Relaxed structures from a DFT study of these cases:
- triisobutylaluminium adsorbed on a full inhibitor layer of butanethiol (bound by BuSH → C4H9S* + ½ H2; 5.7 per nm²) on bare Ru(0001)
- the reaction Al(iBu)3 → C12H26Al* + H* (by C-H scission; Al(iBu)3 = triisobutylaluminium) at a full inhibitor layer of butanethiol (bound by BuSH → C4H9S* + ½ H2; 5.7 per nm²) on bare Ru(0001)
- the reaction [C4H9S]* + Al(iBu)3 → iBu* + [C4H9S]Al(iBu)2 (Al(iBu)3 = triisobutylaluminium) at a full inhibitor layer of butanethiol (bound by BuSH → C4H9S* + ½ H2; 5.7 per nm²) on bare Ru(0001)
- the reaction Al(iBu)3 → Al(iBu)2* + iBu* (Al(iBu)3 = triisobutylaluminium) at a full inhibitor layer of butanethiol (bound by BuSH → C4H9S* + ½ H2; 5.7 per nm²) on bare Ru(0001)
- triisobutylaluminium adsorbed on a full inhibitor layer of butanethiol (bound by BuSH → C4H9S* + ½ H2; 5.7 per nm²), less one molecule per cell, on bare Ru(0001)
- the reaction Al(iBu)3 → C12H26Al* + H* (by C-H scission; Al(iBu)3 = triisobutylaluminium) at a full inhibitor layer of butanethiol (bound by BuSH → C4H9S* + ½ H2; 5.7 per nm²), less one molecule per cell, on bare Ru(0001)
- the reaction [C4H9S]* + Al(iBu)3 → iBu* + [C4H9S]Al(iBu)2 (Al(iBu)3 = triisobutylaluminium) at a full inhibitor layer of butanethiol (bound by BuSH → C4H9S* + ½ H2; 5.7 per nm²), less one molecule per cell, on bare Ru(0001)
- the reaction Al(iBu)3 → Al(iBu)2* + iBu* (Al(iBu)3 = triisobutylaluminium) at a full inhibitor layer of butanethiol (bound by BuSH → C4H9S* + ½ H2; 5.7 per nm²), less one molecule per cell, on bare Ru(0001)

They can include metastable forms and reference structures, such as a clean host or a free molecule. Learned potentials proposed many of the starting structures, and made any amorphous part.

A slab (AlC44H99Ru100S8), relaxed in r2SCAN+rVV10 with the first 50 atoms held:
252
Lattice="13.485 0 0 -6.7425 11.6784 0 0 0 32.5" pbc="T T F"
Ru 0 1.557 6
Ru 2.697 1.557 6
Ru 5.394 1.557 6
Ru 8.091 1.557 6
Ru 10.788 1.557 6
Ru -1.349 3.893 6
Ru 1.348 3.893 6
Ru 4.045 3.893 6
Ru 6.742 3.893 6
Ru 9.439 3.893 6
Ru -2.697 6.229 6
Ru 0 6.229 6
Ru 2.697 6.229 6
Ru 5.394 6.229 6
Ru 8.091 6.229 6
Ru -4.046 8.564 6
Ru -1.349 8.564 6
Ru 1.348 8.564 6
Ru 4.045 8.564 6
Ru 6.742 8.564 6
Ru -5.394 10.9 6
Ru -2.697 10.9 6
Ru 0 10.9 6
Ru 2.697 10.9 6
Ru 5.394 10.9 6
Ru 1.348 0.779 8.126
Ru 4.045 0.779 8.126
Ru 6.742 0.779 8.126
Ru 9.439 0.779 8.126
Ru 12.136 0.779 8.126
Ru 0 3.114 8.126
Ru 2.697 3.114 8.126
Ru 5.394 3.114 8.126
Ru 8.091 3.114 8.126
Ru 10.788 3.114 8.126
Ru -1.349 5.45 8.126
Ru 1.348 5.45 8.126
Ru 4.045 5.45 8.126
Ru 6.742 5.45 8.126
Ru 9.439 5.45 8.126
Ru -2.697 7.786 8.126
Ru 0 7.786 8.126
Ru 2.697 7.786 8.126
Ru 5.394 7.786 8.126
Ru 8.091 7.786 8.126
Ru -4.046 10.121 8.126
Ru -1.349 10.121 8.126
Ru 1.348 10.121 8.126
Ru 4.045 10.121 8.126
Ru 6.742 10.121 8.126
Ru 5.387 1.558 10.236
Ru 8.092 1.556 10.231
Ru 10.785 1.557 10.227
Ru 1.354 3.882 10.247
Ru 6.739 3.901 10.245
Ru -2.702 6.246 10.231
Ru -0.007 6.23 10.23
Ru 8.092 6.229 10.244
Ru -4.046 8.571 10.234
Ru -1.347 8.554 10.248
Ru 4.049 8.561 10.228
Ru 6.741 8.561 10.25
Ru -2.708 10.906 10.242
Ru 0.008 10.906 10.239
Ru 2.705 10.905 10.236
Ru 0.011 1.551 10.269
Ru 2.675 1.555 10.266
Ru -1.358 3.894 10.252
Ru 4.042 3.894 10.259
Ru 9.445 3.896 10.25
Ru 2.696 6.234 10.26
Ru 5.4 6.238 10.255
Ru 1.352 8.554 10.251
Ru -5.394 10.907 10.259
Ru 5.405 10.9 10.256
Ru 4.052 0.771 12.303
Ru 6.792 0.775 12.298
Ru 9.44 0.771 12.293
Ru 5.42 3.11 12.308
Ru 10.79 3.114 12.312
Ru 0.001 3.158 12.315
Ru 2.708 3.154 12.337
Ru 8.086 3.156 12.304
Ru 4.048 5.427 12.329
Ru 9.424 5.429 12.317
Ru -1.355 5.456 12.297
Ru 1.333 5.478 12.301
Ru 6.749 5.468 12.282
Ru -2.694 7.768 12.321
Ru 0.006 7.821 12.327
Ru 2.705 7.772 12.323
Ru 5.43 7.769 12.342
Ru 8.077 7.779 12.32
Ru -4.037 10.144 12.322
Ru -1.344 10.116 12.293
Ru 1.353 10.128 12.309
Ru 4.046 10.107 12.307
Ru 6.747 10.122 12.291
Ru 12.126 0.757 12.353
Ru 1.375 0.801 12.466
H 13.471 0.018 13.313
S 5.442 1.485 13.999
S 4.038 8.549 14.026
S -4.066 8.551 14.02
S 10.727 1.484 14.054
S -0.205 4.658 14.097
S 0.019 9.372 14.07
S 3.626 4.243 14.304
S 8.684 4.339 14.27
C 1.731 1.004 14.62
H 2.282 1.941 14.703
H 2.444 0.191 14.812
H 7.43 6.244 15.128
H 6.373 10.873 15.065
H 6.504 4.745 15.302
H 2.212 5.952 15.308
H -0.142 1.681 15.437
H -2 3.89 15.447
C 7.497 5.191 15.417
H 9.024 0.63 15.477
C 2.565 4.968 15.624
C 10.087 0.803 15.661
C 0.666 0.999 15.727
C -1.013 4.277 15.707
H 1.694 4.317 15.711
C 5.005 1.259 15.757
H 3.965 1.583 15.819
H 0.957 7.99 15.752
C -4.349 8.369 15.832
C 3.691 8.562 15.837
C 0.15 8.725 15.786
H 3.849 11.52 15.779
H 5.037 0.177 15.916
H 3.015 7.725 16.018
H -0.782 8.181 15.951
H 8.06 8.517 15.959
H 3.142 9.491 16.002
C 6.793 11.311 15.975
H -0.421 3.471 16.146
H -4.11 7.328 16.062
H -1.804 6.19 16.276
H -3.657 10.352 16.279
H 5.698 9.13 16.374
H -5.933 10.622 16.358
H 5.799 3.092 16.505
H 6.917 1.739 16.634
H 9.933 2.729 16.568
H -2.485 9.093 16.624
H 1.306 10.337 16.626
C 5.864 2.024 16.737
C -1.091 5.45 16.66
H -0.118 5.948 16.725
H 5.316 7.446 16.665
C 4.911 8.46 16.726
C -3.551 9.338 16.681
H 5.995 11.371 16.721
C 10.313 1.736 16.829
C 8.066 5.014 16.819
H 9.139 5.25 16.791
H 4.222 5.635 16.818
C 0.389 9.781 16.848
H -0.424 10.515 16.837
H 1.712 2.53 16.88
C 3.33 5.007 16.932
C 1.33 1.509 17.031
H 11.388 1.847 17.019
H 2.271 0.926 17.138
H 8.001 3.959 17.105
H 3.696 4.001 17.172
H 7.437 6.927 17.544
H 2.035 6.487 17.791
H 8.55 1.076 17.87
H 6.337 5.626 17.938
C 7.4 5.884 17.873
H -2.511 4.53 17.99
C -1.512 4.972 18.048
C 9.611 1.242 18.088
C 2.475 5.527 18.082
C -4.017 9.308 18.134
C 5.36 1.767 18.156
H 4.275 1.921 18.171
H 1.628 4.847 18.241
H 1.223 8.331 18.198
C 4.535 8.807 18.168
C 0.477 9.133 18.228
H -5.074 9.596 18.166
H 4.334 9.883 18.229
H 10.011 0.261 18.366
H 5.515 0.712 18.404
H -0.842 4.157 18.356
H 3.593 8.311 18.427
H -0.476 8.641 18.441
H -3.975 8.282 18.516
H -3.265 11.266 18.674
H -2.109 6.915 18.805
Al 0.803 1.358 18.926
H 6.563 8.878 18.938
H 6.325 10.949 18.917
H 9.31 3.18 18.994
H 5.829 3.705 18.989
H -2.156 9.954 19.045
C -3.212 10.235 19.032
H 11.911 0.531 19.093
C -1.483 6.068 19.102
C 9.749 2.215 19.249
C 6.006 2.65 19.21
C 8.059 5.758 19.24
H 9.137 5.924 19.165
H 4.144 6.321 19.191
H -0.467 6.442 19.244
H 5.763 7.344 19.179
C 5.602 8.418 19.176
H 1.836 10.499 19.219
H 7.085 2.496 19.25
C 3.274 5.692 19.363
C 0.829 10.098 19.35
H 0.14 10.946 19.383
C 12.847 0.16 19.526
H 10.798 2.393 19.497
H 2.661 2.961 19.564
H 3.639 4.73 19.725
H 7.909 4.765 19.667
H 7.663 6.486 19.951
H 9.251 1.846 20.148
C 2.129 2.188 20.134
H -1.845 5.706 20.067
H -3.573 10.216 20.062
H 5.599 2.447 20.203
H 2.688 6.15 20.163
H 5.328 8.714 20.189
H 2.89 1.412 20.316
H 0.792 9.601 20.322
H -0.235 3.516 20.74
H 1.073 4.695 20.675
H 7.504 9.951 20.948
H 5.11 10.59 20.955
C 5.871 11.383 20.972
C 0.651 3.884 21.271
H 11.084 1.153 21.494
C 1.681 2.776 21.478
C 7.138 10.776 21.566
H -5.549 11.522 21.629
H 3.381 4.092 21.81
C 12.048 0.803 21.866
H -0.77 1.663 21.918
H 1.201 1.98 22.058
H 0.31 4.307 22.22
C 2.857 3.278 22.316
H 3.578 2.476 22.489
H 6.965 10.388 22.573
H 11.899 0.436 22.884
H 2.525 3.648 23.289

A slab (C32H72Ru100S8), relaxed in r2SCAN+rVV10 with the first 50 atoms held:
212
Lattice="13.485 0 0 -6.7425 11.6784 0 0 0 27.5" pbc="T T F"
Ru 0 1.557 6
Ru 2.697 1.557 6
Ru 5.394 1.557 6
Ru 8.091 1.557 6
Ru 10.788 1.557 6
Ru -1.349 3.893 6
Ru 1.348 3.893 6
Ru 4.045 3.893 6
Ru 6.742 3.893 6
Ru 9.439 3.893 6
Ru -2.697 6.229 6
Ru 0 6.229 6
Ru 2.697 6.229 6
Ru 5.394 6.229 6
Ru 8.091 6.229 6
Ru -4.046 8.564 6
Ru -1.349 8.564 6
Ru 1.348 8.564 6
Ru 4.045 8.564 6
Ru 6.742 8.564 6
Ru -5.394 10.9 6
Ru -2.697 10.9 6
Ru 0 10.9 6
Ru 2.697 10.9 6
Ru 5.394 10.9 6
Ru 1.348 0.779 8.126
Ru 4.045 0.779 8.126
Ru 6.742 0.779 8.126
Ru 9.439 0.779 8.126
Ru 12.136 0.779 8.126
Ru 0 3.114 8.126
Ru 2.697 3.114 8.126
Ru 5.394 3.114 8.126
Ru 8.091 3.114 8.126
Ru 10.788 3.114 8.126
Ru -1.349 5.45 8.126
Ru 1.348 5.45 8.126
Ru 4.045 5.45 8.126
Ru 6.742 5.45 8.126
Ru 9.439 5.45 8.126
Ru -2.697 7.786 8.126
Ru 0 7.786 8.126
Ru 2.697 7.786 8.126
Ru 5.394 7.786 8.126
Ru 8.091 7.786 8.126
Ru -4.046 10.121 8.126
Ru -1.349 10.121 8.126
Ru 1.348 10.121 8.126
Ru 4.045 10.121 8.126
Ru 6.742 10.121 8.126
Ru 5.385 1.557 10.237
Ru 8.091 1.556 10.239
Ru 10.791 1.558 10.232
Ru -1.357 3.89 10.248
Ru 6.739 3.898 10.248
Ru -2.704 6.243 10.233
Ru -0.006 6.227 10.234
Ru 8.091 6.227 10.244
Ru -4.046 8.572 10.232
Ru 4.05 8.562 10.231
Ru -2.706 10.905 10.247
Ru 0.004 10.908 10.247
Ru 2.704 10.904 10.239
Ru 0.008 1.548 10.254
Ru 2.683 1.56 10.258
Ru 1.358 3.885 10.253
Ru 4.043 3.891 10.257
Ru 9.446 3.893 10.256
Ru 2.696 6.23 10.261
Ru 5.4 6.235 10.255
Ru -1.352 8.557 10.254
Ru 1.353 8.553 10.251
Ru 6.741 8.566 10.258
Ru -5.387 10.906 10.263
Ru 5.398 10.903 10.259
Ru 12.189 0.744 12.35
Ru 1.347 0.78 12.309
Ru 4.024 0.768 12.321
Ru 6.788 0.776 12.308
Ru 9.449 0.767 12.299
Ru 0.014 3.13 12.318
Ru 5.412 3.103 12.317
Ru 10.791 3.099 12.323
Ru 8.088 3.156 12.313
Ru -1.356 5.45 12.3
Ru 4.042 5.424 12.33
Ru 9.424 5.423 12.324
Ru 1.333 5.475 12.306
Ru 6.748 5.465 12.281
Ru -2.69 7.761 12.323
Ru 0.003 7.816 12.328
Ru 2.71 7.775 12.323
Ru 5.436 7.76 12.344
Ru 8.074 7.777 12.316
Ru -1.344 10.113 12.3
Ru 1.353 10.129 12.315
Ru 4.052 10.125 12.312
Ru 6.76 10.158 12.29
Ru 2.699 3.139 12.362
Ru -4.056 10.17 12.35
S 5.396 1.486 14.014
S -4.088 8.572 14.007
S 4.043 8.575 14.013
S 10.765 1.485 14.054
S -0.185 4.63 14.08
S 0 9.356 14.071
S 3.59 4.255 14.308
S 8.676 4.344 14.291
H 7.339 6.251 15.023
H 6.468 4.728 15.266
H 2.173 5.989 15.292
H 8.859 1.109 15.432
H -1.924 3.78 15.433
C 7.44 5.219 15.373
C 9.924 0.959 15.626
C 2.568 5.033 15.641
H 3.825 1.83 15.738
C -0.965 4.227 15.695
H 3.378 11.564 15.688
C 4.814 1.363 15.753
H 1.727 4.358 15.805
C -4.566 8.572 15.783
C 3.614 8.666 15.798
H 7.831 8.683 15.774
C -0.016 8.813 15.831
H 2.762 9.348 15.829
H 4.692 0.292 15.935
H 0.758 8.044 15.904
H -0.986 8.328 15.964
H -1.806 6.149 16.095
H 3.271 7.667 16.071
H -4.112 10.637 16.11
H -0.33 3.462 16.153
H -4.312 7.578 16.159
H 5.066 10.131 16.416
H 5.848 3.084 16.487
C -1.129 5.439 16.587
H 5.603 8.464 16.575
H -2.82 9.539 16.584
C -3.909 9.672 16.588
H 1.161 10.426 16.65
H 6.739 1.582 16.687
C 5.738 2.027 16.75
H 10.127 2.772 16.731
H -0.167 5.949 16.708
C 4.738 9.124 16.703
H -0.568 10.699 16.711
C 7.972 5.157 16.798
H 9.012 5.511 16.8
H 4.224 5.855 16.751
C 0.201 9.929 16.836
C 10.387 1.716 16.851
H 11.478 1.662 16.945
C 3.396 5.153 16.908
H 8.015 4.11 17.128
H 3.862 4.184 17.122
H 7.076 7.005 17.432
H 10.824 4.59 17.835
H 6.141 5.584 17.847
C 7.162 5.975 17.797
H 2.173 6.593 17.949
H 8.644 1.128 17.958
C -1.676 5.049 17.958
C -4.44 9.668 18.019
H -5.521 9.834 17.987
C 9.728 1.171 18.113
C 2.562 5.581 18.114
C 5.195 1.893 18.169
H 4.173 2.288 18.201
H 1.682 4.931 18.188
C 4.271 9.103 18.157
H 3.353 9.695 18.24
H 10.053 0.135 18.263
H 0.858 8.538 18.34
C 0.155 9.376 18.26
H 5.106 0.832 18.416
H -1.035 4.276 18.397
H 3.989 8.081 18.424
H -0.839 8.95 18.436
H 2.811 0.04 18.493
H -2.384 7.031 18.477
H -4.298 8.673 18.457
C -1.772 6.232 18.909
H 5.625 10.636 18.882
C -3.787 10.717 18.904
H 6.074 3.677 19.016
H -2.71 10.544 18.985
H 8.796 6.413 19.149
H -0.783 6.65 19.112
H 6.2 8.987 19.133
C 5.311 9.62 19.139
H 7.081 2.239 19.188
C 6.05 2.602 19.207
H 9.689 3.02 19.241
C 7.794 5.979 19.183
H 1.497 10.766 19.249
C 0.471 10.406 19.335
H -0.186 11.275 19.257
C 10.039 1.99 19.357
C 3.346 5.523 19.419
H 4.253 6.132 19.367
H 11.115 2.027 19.545
H 3.658 4.499 19.636
H 7.893 4.964 19.576
H -2.221 5.947 19.863
H 7.203 6.557 19.897
H -4.202 10.704 19.914
H 9.556 1.572 20.243
H 5.663 2.453 20.218
H 4.922 9.638 20.16
H 2.754 5.88 20.264
H 0.347 9.985 20.335

A slab (AlC44H99Ru100S8), relaxed in r2SCAN+rVV10 with the first 50 atoms held:
252
Lattice="13.485 0 0 -6.7425 11.6784 0 0 0 32.5" pbc="T T F"
Ru 0 1.557 6
Ru 2.697 1.557 6
Ru 5.394 1.557 6
Ru 8.091 1.557 6
Ru 10.788 1.557 6
Ru -1.349 3.893 6
Ru 1.348 3.893 6
Ru 4.045 3.893 6
Ru 6.742 3.893 6
Ru 9.439 3.893 6
Ru -2.697 6.229 6
Ru 0 6.229 6
Ru 2.697 6.229 6
Ru 5.394 6.229 6
Ru 8.091 6.229 6
Ru -4.046 8.564 6
Ru -1.349 8.564 6
Ru 1.348 8.564 6
Ru 4.045 8.564 6
Ru 6.742 8.564 6
Ru -5.394 10.9 6
Ru -2.697 10.9 6
Ru 0 10.9 6
Ru 2.697 10.9 6
Ru 5.394 10.9 6
Ru 1.348 0.779 8.126
Ru 4.045 0.779 8.126
Ru 6.742 0.779 8.126
Ru 9.439 0.779 8.126
Ru 12.136 0.779 8.126
Ru 0 3.114 8.126
Ru 2.697 3.114 8.126
Ru 5.394 3.114 8.126
Ru 8.091 3.114 8.126
Ru 10.788 3.114 8.126
Ru -1.349 5.45 8.126
Ru 1.348 5.45 8.126
Ru 4.045 5.45 8.126
Ru 6.742 5.45 8.126
Ru 9.439 5.45 8.126
Ru -2.697 7.786 8.126
Ru 0 7.786 8.126
Ru 2.697 7.786 8.126
Ru 5.394 7.786 8.126
Ru 8.091 7.786 8.126
Ru -4.046 10.121 8.126
Ru -1.349 10.121 8.126
Ru 1.348 10.121 8.126
Ru 4.045 10.121 8.126
Ru 6.742 10.121 8.126
Ru 8.095 1.548 10.222
Ru 5.387 1.555 10.245
Ru 10.791 1.557 10.239
Ru -2.696 6.229 10.227
Ru -0.007 6.22 10.238
Ru 5.389 6.242 10.248
Ru -4.047 8.574 10.232
Ru -1.345 8.556 10.234
Ru 0.011 10.899 10.244
Ru 2.701 10.899 10.243
Ru 0.017 1.546 10.253
Ru 2.679 1.552 10.256
Ru -1.353 3.89 10.255
Ru 1.356 3.885 10.257
Ru 4.042 3.894 10.259
Ru 6.725 3.899 10.257
Ru 9.45 3.891 10.254
Ru 2.694 6.228 10.267
Ru 8.083 6.235 10.253
Ru 1.355 8.562 10.251
Ru 4.047 8.563 10.252
Ru 6.743 8.576 10.259
Ru -5.398 10.902 10.256
Ru -2.701 10.905 10.267
Ru 5.406 10.895 10.258
Ru 1.349 0.788 12.311
Ru 4.028 0.764 12.333
Ru 6.77 0.769 12.296
Ru 9.411 0.762 12.292
Ru 12.156 0.769 12.32
Ru 0.002 3.142 12.339
Ru 2.678 3.121 12.349
Ru 5.397 3.102 12.326
Ru 8.069 3.13 12.297
Ru 10.785 3.112 12.323
Ru -1.345 5.449 12.315
Ru 6.782 5.445 12.313
Ru 1.348 5.478 12.303
Ru 9.44 5.461 12.31
Ru -2.706 7.781 12.277
Ru 0.014 7.811 12.305
Ru 2.724 7.783 12.292
Ru 5.387 7.782 12.307
Ru 8.087 7.796 12.325
Ru -1.351 10.105 12.296
Ru 1.372 10.086 12.344
Ru 4.037 10.089 12.28
Ru -4.048 10.155 12.338
Ru 4.033 5.49 12.355
Ru 6.677 10.125 12.371
S 10.727 1.462 14.028
S 5.452 1.312 14.079
S 8.082 4.636 14.108
S -3.96 8.538 14.072
S 0.136 9.239 14.135
S 3.636 4.179 14.223
S -0.272 4.591 14.181
H 5.621 7.962 14.453
C 6.385 10.028 14.503
H 3.647 9.574 14.755
H 7.432 10.053 14.821
H 5.926 10.962 14.838
C 5.671 8.842 15.153
H -1.988 8.099 15.327
H -2.351 4.35 15.381
H 2.003 5.527 15.431
H 1.752 8.051 15.447
H 6.455 5.749 15.479
H 2.939 11.584 15.466
H -3.247 6.891 15.625
C -3.04 7.965 15.585
C 4.247 9.154 15.577
C 5.524 0.513 15.747
C 10.262 0.8 15.691
C -1.315 4.137 15.657
C 2.72 4.757 15.72
C 7.12 4.909 15.675
C 0.734 8.376 15.666
H -1.978 11.406 15.723
H 6.509 0.047 15.806
H -1.2 3.058 15.773
H 6.508 4.008 15.768
H 0.109 7.486 15.775
H 3.741 8.246 15.917
H 8.637 2.174 15.98
H 2.16 3.88 16.062
H 7.405 7.921 16.059
H 11.195 0.506 16.178
H 0.665 1.854 16.23
H 0.881 0.11 16.273
H 4.21 6.135 16.394
C 6.448 8.344 16.366
H 4.25 9.873 16.404
C 9.477 1.762 16.551
H 4.372 2.08 16.655
H 8.587 6.065 16.73
H 1.264 10.18 16.679
H 10.116 2.602 16.84
C 3.685 5.254 16.781
H -1.023 5.955 16.766
H -3.114 9.735 16.8
C 0.611 0.975 16.88
C 5.285 1.508 16.866
H 6.107 2.233 16.893
C -0.875 4.879 16.904
C 8.009 5.146 16.878
H 5.887 7.588 16.919
C -3.39 8.676 16.874
C 0.644 9.296 16.863
H 8.735 4.334 16.972
H 4.453 4.5 16.98
H 6.647 9.185 17.043
H -0.387 9.658 16.96
H 0.2 4.734 17.057
H -4.468 8.65 17.051
H -0.432 0.854 17.199
H 8.127 0.406 17.52
H 2.532 1.292 17.711
C 8.981 1.029 17.798
H 2.068 6.202 17.814
H -1.59 8.04 17.868
H 10.789 4.635 18.027
C -2.669 8.019 18.047
H 9.77 0.347 18.137
C 1.519 1.112 18.094
C -1.629 4.415 18.148
C 2.948 5.608 18.071
H 6.466 6.069 18.057
H -2.946 6.959 18.075
H 2.157 8.467 18.144
H 4.354 0.088 18.182
C 5.163 0.826 18.226
H -1.552 3.325 18.234
C 7.199 5.267 18.166
C 1.077 8.64 18.17
H 1.132 3.224 18.34
H 6.613 4.352 18.313
H 0.61 7.652 18.257
H -4.838 10.674 18.305
H 6.078 0.262 18.436
H 2.57 4.69 18.531
H 7.862 2.691 18.614
H 4.219 7.272 18.635
C 8.601 1.957 18.938
C 1.126 2.313 18.939
C -5.204 11.503 18.925
H 3.999 2.406 19.144
C 3.797 6.367 19.081
H 0.116 2.198 19.341
H 9.479 2.495 19.301
H 8.603 6.482 19.279
H 1.107 10.49 19.297
C 4.894 1.815 19.353
C -1.11 5.061 19.426
C 8.063 5.539 19.389
H 4.63 5.758 19.441
H -1.199 6.149 19.385
C -2.987 8.661 19.387
C 0.707 9.478 19.385
H -2.695 9.714 19.404
H 5.727 2.509 19.475
H 8.805 4.752 19.539
H -0.377 9.564 19.483
H -0.055 4.823 19.582
H -4.059 8.621 19.588
H 7.261 8.429 19.698
H -4.457 11.595 19.73
H 8.17 1.41 19.782
H 1.803 2.455 19.786
Al 6.655 10.834 19.8
H 3.205 6.668 19.949
H 5.581 8.489 20.145
H 2.884 11.209 20.141
S 11.773 0.568 20.229
H -2.474 8.153 20.208
H 4.745 1.306 20.308
H -1.662 4.711 20.302
H 7.458 5.609 20.296
H 1.095 9.042 20.308
C 6.553 8.948 20.359
C 3.658 11.237 20.908
H 4.002 10.216 21.067
H -4.514 9.463 21.607
C 6.94 8.681 21.828
H 7.251 7.632 21.92
H 1.082 11.18 21.864
H 9.636 1.232 21.996
C 9.844 0.174 22.184
H 2.415 9.088 22.325
C -5.373 9.555 22.273
H -5.675 10.613 22.294
H 4.902 8.28 22.482
C 1.828 11.159 22.667
C 5.758 8.895 22.768
H 5.441 9.943 22.755
H 10.609 0.144 22.967
C 2.043 9.724 23.131
H -5.045 9.303 23.284
H 8.146 0.065 23.489
H 1.114 9.282 23.495
H 6.025 8.645 23.797
H 2.775 9.682 23.942

A slab (C32H72Ru100S7), relaxed in r2SCAN+rVV10 with the first 50 atoms held:
211
Lattice="13.485 0 0 -6.7425 11.6784 0 0 0 32.5" pbc="T T F"
Ru 0 1.557 6
Ru 2.697 1.557 6
Ru 5.394 1.557 6
Ru 8.091 1.557 6
Ru 10.788 1.557 6
Ru -1.349 3.893 6
Ru 1.348 3.893 6
Ru 4.045 3.893 6
Ru 6.742 3.893 6
Ru 9.439 3.893 6
Ru -2.697 6.229 6
Ru 0 6.229 6
Ru 2.697 6.229 6
Ru 5.394 6.229 6
Ru 8.091 6.229 6
Ru -4.046 8.564 6
Ru -1.349 8.564 6
Ru 1.348 8.564 6
Ru 4.045 8.564 6
Ru 6.742 8.564 6
Ru -5.394 10.9 6
Ru -2.697 10.9 6
Ru 0 10.9 6
Ru 2.697 10.9 6
Ru 5.394 10.9 6
Ru 1.348 0.779 8.126
Ru 4.045 0.779 8.126
Ru 6.742 0.779 8.126
Ru 9.439 0.779 8.126
Ru 12.136 0.779 8.126
Ru 0 3.114 8.126
Ru 2.697 3.114 8.126
Ru 5.394 3.114 8.126
Ru 8.091 3.114 8.126
Ru 10.788 3.114 8.126
Ru -1.349 5.45 8.126
Ru 1.348 5.45 8.126
Ru 4.045 5.45 8.126
Ru 6.742 5.45 8.126
Ru 9.439 5.45 8.126
Ru -2.697 7.786 8.126
Ru 0 7.786 8.126
Ru 2.697 7.786 8.126
Ru 5.394 7.786 8.126
Ru 8.091 7.786 8.126
Ru -4.046 10.121 8.126
Ru -1.349 10.121 8.126
Ru 1.348 10.121 8.126
Ru 4.045 10.121 8.126
Ru 6.742 10.121 8.126
Ru 0.019 1.547 10.245
Ru 8.091 1.547 10.239
Ru 5.39 1.557 10.24
Ru 10.79 1.555 10.238
Ru 6.729 3.906 10.248
Ru -2.701 6.228 10.23
Ru -0.006 6.222 10.239
Ru -4.048 8.575 10.23
Ru -1.342 8.555 10.235
Ru 4.042 8.565 10.249
Ru 0.007 10.901 10.248
Ru 2.702 10.901 10.249
Ru 2.683 1.557 10.259
Ru -1.355 3.886 10.253
Ru 1.355 3.887 10.254
Ru 4.043 3.901 10.257
Ru 9.45 3.887 10.253
Ru 2.694 6.231 10.264
Ru 5.391 6.239 10.253
Ru 8.082 6.235 10.255
Ru 1.355 8.562 10.257
Ru 6.745 8.579 10.256
Ru -5.399 10.903 10.254
Ru -2.703 10.901 10.256
Ru 5.408 10.894 10.253
Ru 1.342 0.784 12.308
Ru 4.021 0.768 12.315
Ru 6.778 0.767 12.31
Ru 9.413 0.754 12.316
Ru 12.172 0.77 12.315
Ru 0.012 3.143 12.329
Ru 5.399 3.084 12.322
Ru 8.08 3.149 12.295
Ru 10.79 3.104 12.327
Ru -1.363 5.449 12.311
Ru 6.764 5.44 12.326
Ru 9.454 5.44 12.307
Ru 1.35 5.473 12.308
Ru -2.694 7.774 12.276
Ru 0.015 7.812 12.313
Ru 2.721 7.786 12.291
Ru 5.388 7.79 12.3
Ru 8.09 7.795 12.312
Ru -1.354 10.104 12.301
Ru 1.375 10.088 12.347
Ru 4.035 10.093 12.276
Ru -4.05 10.161 12.335
Ru 2.689 3.135 12.354
Ru 4.03 5.473 12.353
Ru 6.675 10.117 12.382
S 10.777 1.45 14.015
S 5.379 1.465 14.028
S -3.959 8.528 14.026
S -0.217 4.638 14.125
S 8.008 4.609 14.117
S 0.074 9.288 14.105
H 5.435 7.834 14.236
S 3.58 4.258 14.288
C 6.319 9.878 14.508
H 3.6 9.464 14.89
H 7.351 9.917 14.87
H 5.818 10.78 14.865
C 5.61 8.629 15.033
H 2.8 1.793 15.344
H 2.085 5.885 15.338
H 3.178 0.093 15.442
H -1.962 3.64 15.409
H -2.197 8.017 15.539
H 6.188 4.496 15.646
H 7.417 7.615 15.601
C 4.227 8.906 15.6
C -0.964 3.982 15.687
C 2.569 4.964 15.667
C -3.279 8.049 15.679
H 1.601 8.365 15.686
H 4.027 11.507 15.738
C 10.771 0.917 15.777
C 4.85 1.39 15.803
H 7.285 3.115 15.847
C 7.236 4.202 15.758
H -3.636 7.024 15.823
H 3.709 7.968 15.825
C 0.538 8.597 15.759
C 3.374 1.06 15.921
H -0.352 3.111 15.939
H 1.793 4.223 15.875
H -0.013 7.658 15.863
H 8.659 1.135 16.047
C 6.451 7.862 16.042
H 11.721 1.249 16.206
H 5.079 2.371 16.227
H 5.489 0.636 16.272
H 5.961 6.93 16.334
H 9.597 2.538 16.539
H 4.308 9.484 16.528
C 9.585 1.443 16.55
H -1.709 5.779 16.6
H 4.225 5.914 16.635
H 8.084 5.95 16.679
H -3.211 9.945 16.68
H 0.765 10.506 16.717
C -0.999 4.977 16.83
C -3.685 8.967 16.811
H -4.764 9.14 16.781
H 0.817 1.493 16.942
C 7.907 4.901 16.925
C 3.446 5.186 16.884
H 6.611 8.465 16.943
C 0.236 9.561 16.888
H -0.835 9.799 16.884
H -0.018 5.447 16.951
H -5.568 11.454 16.984
H 3.966 4.257 17.144
H 8.894 4.461 17.112
C 2.892 1.047 17.368
C 1.404 0.731 17.462
H 3.097 2.019 17.833
H 2.056 6.554 17.778
H 3.465 0.31 17.942
C 9.607 0.936 17.991
H 11.099 3.841 18.029
H 6.089 5.31 17.98
H 2.731 11.526 17.991
C -1.388 4.285 18.136
C 2.648 5.685 18.084
C 7.048 4.828 18.185
H -3.706 7.351 18.216
H -2.215 8.267 18.223
C -3.304 8.369 18.162
C 0.627 8.979 18.244
H -0.702 3.446 18.308
H 0.181 7.982 18.347
H 1.713 8.83 18.272
H 10.597 1.122 18.423
H 7.546 1.452 18.434
H 6.818 3.783 18.415
H 1.927 4.915 18.383
H 1.062 0.685 18.498
C 8.545 1.599 18.855
H 8.722 2.674 18.918
H 4.231 6.851 18.994
H -2.064 6.048 19.205
H 7.847 6.566 19.2
C -1.364 5.221 19.337
C 3.53 6.058 19.268
C -3.822 9.182 19.34
H -4.91 9.276 19.296
H -3.408 10.193 19.337
H 0.637 10.849 19.337
C 7.705 5.498 19.384
C 0.192 9.856 19.409
H -0.894 9.98 19.417
H -0.368 5.649 19.474
H 8.69 5.068 19.591
H 4.118 5.201 19.607
H 8.542 1.204 19.873
H 2.937 6.413 20.114
H -1.633 4.698 20.257
H 7.098 5.393 20.285
H -3.562 8.718 20.293
H 0.485 9.426 20.368
